crystal & symmetry & case & theory & remark & result \\
\hline
KLaSn$_{2}$O$_{6}$ & P4/mmm, tetragonal & - & SevenNet-l3i5 (machine-learned potential) & without LO-TO splitting & highest zone-center phonon 686 cm-1 \\
B2 ScRu & Pm-3m & +3% uniaxial strain along [110], other dimensions held & SevenNet-l3i5 (machine-learned potential) & without LO-TO splitting & highest zone-center phonon 180 cm-1 \\
MgYLuO$_{4}$ & I4mm, tetragonal & - & PBE0@PBE & - & calculated band gap 5.7 eV \\
NiO (nickel oxide) & - & two-dimensional structure, -2% biaxial strain in its plane & PBE & - & mean distance to the nearest neighbour 1.877 Å; height between the outermost atoms 0.000 Å; shortest distance from O to its first shell of neighbours 1.877 Å; longest distance from O to its first shell of neighbours 1.877 Å \\
Zn$_{6}$S$_{3}$SeTe$_{2}$ & Pmm2, orthorhombic & - & HSE06@PBE & - & calculated band gap 2.1 eV \\
Ba$_{2}$LaTaO$_{6}$ & R$\bar{3}$, rhombohedral & - & PBE & - & volume 17 Å³/atom \\
LiZnH2 & P4/mmm & - & LAK & - & volume 10 Å³/atom \\
Cu3CoF6 & P21/c & - & PBE+U & - & magnetic moment 0.2 μB/atom \\